Ca2NiSi2 (space group C2/m), (20-1) surface, no spin by r²SCAN => work function Φ 2.29 eV